Calculated properties

InGaZnO4 quenched into the amorphous state at 270 K ps⁻¹, O atom (bonded to 1 In and 2 Ga; 3.95 Å from the defect) at an O vacancy (charge +2; the missing O was bonded to 2 In and 2 Zn; nearest metals Zn at 1.6 Å, Zn at 1.9 Å, In at 2.5 Å, In at 2.6 Å and Ga at 3.0 Å) by HSE06 on r2SCAN geometries (remark: such values missed their lab check; a learned potential made the glass; includes a lasting rearrangement of the glass) => quadrupole coupling C_Q of ¹⁷O 4.14 MHz